crystal; case; method; remark; result
NH2/NH-terminated amorphous Si3N4 (4.3 NH2/nm², 4.3 NH/nm²); "(1,3-cyclohexadiene)(p-cymene)ruthenium adsorbed on a full inhibitor layer of acetic acid (bound by AcOH + NH2* → C2H3O2* + NH3; 4.3 per nm²), less one molecule per cell,, 1.16 nm² cell"; transition-state theory on r2SCAN+rVV10; "not checked against measurements; one patch of a glass that a learned potential made; the slab has a lower form; with estimated vibrations"; "Arrhenius activation energy of molecular desorption at 250 °C 0.96 eV; log₁₀ of the Arrhenius prefactor for desorption of the intact molecule, in s⁻¹, at 250 °C 18.9; log10(k_des/s⁻¹) for molecular desorption at 150 °C 7.5; log10(k_des/s⁻¹) for molecular desorption at 250 °C 9.7; log10(k_des/s⁻¹) for molecular desorption at 350 °C 11.2"
hydroxylated monoclinic ZrO2(-111), with 4.5 bridging OH per nm²; "bis(ethylcyclopentadienyl)ruthenium adsorbed on a full inhibitor layer of acetic acid (bound by AcOH + OH* → C2H3O2* + H2O; 4.5 per nm²), 1.33 nm² cell"; transition-state theory on HSE06-D3(BJ)//r2SCAN+rVV10; "not checked against measurements; with estimated vibrations"; "Arrhenius activation energy of molecular desorption at 250 °C 0.92 eV; log10(k_des/s⁻¹) for molecular desorption at 150 °C 7.3; log10(k_des/s⁻¹) for molecular desorption at 250 °C 9.4; log10(k_des/s⁻¹) for molecular desorption at 350 °C 10.8"
bare Mo(110); "MoO2Cl2 adsorbed on a full inhibitor layer of butyl(dimethylamino)dimethylsilane (bound by SiMe2(nBu)(NMe2) → SiC8H20N* + ½ H2; 2.0 per nm²), 1.54 nm² cell"; transition-state theory on rev-vdW-DF2//r2SCAN+rVV10; "not checked against measurements; the adsorbed precursor is ionized, so this holds only at about one per cell; with estimated vibrations"; "Arrhenius activation energy of molecular desorption at 400 °C 0.84 eV; log10(k_des/s⁻¹) for molecular desorption at 250 °C 8.3; log10(k_des/s⁻¹) for molecular desorption at 400 °C 10.2; log10(k_des/s⁻¹) for molecular desorption at 550 °C 11.3"
dehydrated surface of amorphous SiO2 bearing strained, exposed Si centers and 1.4 free OH groups per square nanometer; GeH4 adsorbed, 1.45 nm² cell; transition-state theory on r2SCAN+rVV10; "not checked against measurements; one patch of a glass that a learned potential made; the slab has a lower form"; "Arrhenius activation energy of molecular desorption at 250 °C 0.19 eV; log₁₀ of the Arrhenius prefactor for desorption of the intact molecule, in s⁻¹, at 250 °C 14.0; log10(k_des/s⁻¹) for molecular desorption at 150 °C 11.7; log10(k_des/s⁻¹) for molecular desorption at 250 °C 12.2; log10(k_des/s⁻¹) for molecular desorption at 350 °C 12.5; log10(k_des/s⁻¹) for molecular desorption at 450 °C 12.6"
bare Cu(111) slab; "tricarbonyl(trimethylenemethane)ruthenium adsorbed on a full inhibitor layer of acetylacetone (enol) (bound by Hacac → C5H7O2* + ½ H2; 2.7 per nm²), less one molecule per cell,, 1.48 nm² cell"; transition-state theory on rev-vdW-DF2//r2SCAN+rVV10; "not checked against measurements; the inhibitors move aside, over an unknown barrier; with estimated vibrations"; "Arrhenius activation energy of molecular desorption at 250 °C 0.51 eV; log10(k_des/s⁻¹) for molecular desorption at 150 °C 11.5; log10(k_des/s⁻¹) for molecular desorption at 250 °C 12.7"
amorphous Al2O3 with 7.2 OH/nm²; "tricarbonyl(cycloheptatriene)molybdenum adsorbed on a full inhibitor layer of acetic acid (bound by AcOH + OH* → C2H3O2* + H2O; 5.4 per nm²), less one molecule per cell,, 1.11 nm² cell"; transition-state theory on ωB97M-V//r2SCAN+rVV10; "not checked against measurements; one patch of a glass that a learned potential made; the reference layer relaxed to a lower form; the slab has a lower form; with estimated vibrations"; "Arrhenius activation energy of molecular desorption at 250 °C 0.86 eV; log10(k_des/s⁻¹) for molecular desorption at 150 °C 7.7; log10(k_des/s⁻¹) for molecular desorption at 250 °C 9.6; log10(k_des/s⁻¹) for molecular desorption at 350 °C 11.0"
amorphous HfO2 with 6.7 OH/nm²; "bis(ethylcyclopentadienyl)ruthenium adsorbed on a full inhibitor layer of butanethiol (bound by BuSH + OH* → C4H9S* + H2O; 3.3 per nm²), less one molecule per cell,, 1.19 nm² cell"; transition-state theory on optB88-vdW//r2SCAN+rVV10; "not checked against measurements; one patch of a glass that a learned potential made; with estimated vibrations"; "Arrhenius activation energy of molecular desorption at 250 °C 1.23 eV; log10(k_des/s⁻¹) for molecular desorption at 150 °C 3.6; log10(k_des/s⁻¹) for molecular desorption at 250 °C 6.4; log10(k_des/s⁻¹) for molecular desorption at 350 °C 8.3"
bare W(110) slab; "HfCl4 adsorbed on a full inhibitor layer of pentanenitrile (bound by BuCN → C5H8N* + ½ H2; 2.7 per nm²), less one molecule per cell,, 1.48 nm² cell"; transition-state theory on r2SCAN+rVV10; "not checked against measurements; with estimated vibrations"; "Arrhenius activation energy of molecular desorption at 250 °C 2.42 eV; log₁₀ of the Arrhenius prefactor for desorption of the intact molecule, in s⁻¹, at 250 °C 18.3; log10(k_des/s⁻¹) for molecular desorption at 150 °C -10.6; log10(k_des/s⁻¹) for molecular desorption at 250 °C -5.0; log10(k_des/s⁻¹) for molecular desorption at 350 °C -1.3"
amorphous MoO3 with 4.1 × 10¹⁴ OH/cm² (model of Mo native oxide); bis(cyclopentadienyl)dimethylhafnium adsorbed, 1.46 nm² cell; transition-state theory on HSE06-D3(BJ)//r2SCAN+rVV10; "not checked against measurements; one patch of a glass that a learned potential made"; "Arrhenius activation energy of molecular desorption at 250 °C 0.83 eV; log10(k_des/s⁻¹) for molecular desorption at 150 °C 8.3; log10(k_des/s⁻¹) for molecular desorption at 250 °C 10.2; log10(k_des/s⁻¹) for molecular desorption at 350 °C 11.4; log10(k_des/s⁻¹) for molecular desorption at 450 °C 12.3"
amorphous Ta2O5 with 4.7 OH/nm²; Mo(CO)6 adsorbed, 1.27 nm² cell; transition-state theory on r2SCAN+rVV10; "not checked against measurements; one patch of a glass that a learned potential made; the slab has a lower form"; "Arrhenius activation energy of molecular desorption at 250 °C 0.70 eV; log₁₀ of the Arrhenius prefactor for desorption of the intact molecule, in s⁻¹, at 250 °C 17.2; log10(k_des/s⁻¹) for molecular desorption at 150 °C 8.8; log10(k_des/s⁻¹) for molecular desorption at 250 °C 10.5; log10(k_des/s⁻¹) for molecular desorption at 350 °C 11.5; log10(k_des/s⁻¹) for molecular desorption at 450 °C 12.3"
bare Ru(0001) slab; "bis(ethylcyclopentadienyl)ruthenium adsorbed on a full inhibitor layer of acetylacetone (enol) (bound by Hacac → C5H7O2* + ½ H2; 2.5 per nm²), 1.57 nm² cell"; transition-state theory on rev-vdW-DF2//r2SCAN+rVV10; "not checked against measurements; with estimated vibrations"; "Arrhenius activation energy of molecular desorption at 250 °C 0.73 eV; log10(k_des/s⁻¹) for molecular desorption at 150 °C 9.5; log10(k_des/s⁻¹) for molecular desorption at 250 °C 11.2; log10(k_des/s⁻¹) for molecular desorption at 350 °C 12.3"
bare TiN(100); "Mo(C6H6)2 adsorbed on a full inhibitor layer of bis(dimethylamino)dimethylsilane (bound by SiMe2(NMe2)2 → SiC4H12N* + C2H6N*; 1.1 per nm²), 1.78 nm² cell"; transition-state theory on optB88-vdW//r2SCAN+rVV10; "not checked against measurements; a structure isn't fully relaxed; its electronic state is in doubt; with estimated vibrations"; "Arrhenius activation energy of molecular desorption at 250 °C 0.72 eV; log10(k_des/s⁻¹) for molecular desorption at 150 °C 7.8; log10(k_des/s⁻¹) for molecular desorption at 250 °C 9.5; log10(k_des/s⁻¹) for molecular desorption at 350 °C 10.6"
amorphous TiO2 with 4.1 OH/nm²; 3-hexyne adsorbed, 1.46 nm² cell; transition-state theory on rev-vdW-DF2//r2SCAN+rVV10; "not checked against measurements; one patch of a glass that a learned potential made"; "Arrhenius activation energy of molecular desorption at 250 °C 0.72 eV; log10(k_des/s⁻¹) for molecular desorption at 150 °C 8.3; log10(k_des/s⁻¹) for molecular desorption at 250 °C 10.0; log10(k_des/s⁻¹) for molecular desorption at 350 °C 11.1; log10(k_des/s⁻¹) for molecular desorption at 450 °C 11.9"
OH-terminated wz-CoO(0001), 5.7 bridge-bonded OH per nm², a model for cobalt's native oxide; butanethiol adsorbed, 1.40 nm² cell; transition-state theory on r2SCAN+rVV10; "not checked against measurements; includes a rearrangement of the surface"; "Arrhenius activation energy of molecular desorption at 250 °C 1.04 eV; log₁₀ of the Arrhenius prefactor for desorption of the intact molecule, in s⁻¹, at 250 °C 17.5; log10(k_des/s⁻¹) for molecular desorption at 150 °C 5.1; log10(k_des/s⁻¹) for molecular desorption at 250 °C 7.5; log10(k_des/s⁻¹) for molecular desorption at 350 °C 9.1; log10(k_des/s⁻¹) for molecular desorption at 450 °C 10.2"
clean (001) surface of C54-type TiSi2; "MoO2Cl2 adsorbed on a full inhibitor layer of trimethoxy(propyl)silane (bound by Si(nPr)(OMe)3 → SiC5H13O2* + CH3O*; 1.3 per nm²), 1.57 nm² cell"; transition-state theory on optB88-vdW//r2SCAN+rVV10; "not checked against measurements; the slab has a lower form; with estimated vibrations"; "Arrhenius activation energy of molecular desorption at 400 °C 4.43 eV; log10(k_des/s⁻¹) for molecular desorption at 250 °C -23.5; log10(k_des/s⁻¹) for molecular desorption at 400 °C -13.9; log10(k_des/s⁻¹) for molecular desorption at 550 °C -7.9"
pristine TiC(100); MoF6 adsorbed, 1.21 nm² cell; transition-state theory on r2SCAN+rVV10; not checked against measurements; "Arrhenius activation energy of molecular desorption at 250 °C 2.86 eV; log₁₀ of the Arrhenius prefactor for desorption of the intact molecule, in s⁻¹, at 250 °C 18.3; log10(k_des/s⁻¹) for molecular desorption at 150 °C -15.7; log10(k_des/s⁻¹) for molecular desorption at 250 °C -9.2; log10(k_des/s⁻¹) for molecular desorption at 350 °C -4.8; log10(k_des/s⁻¹) for molecular desorption at 450 °C -1.6"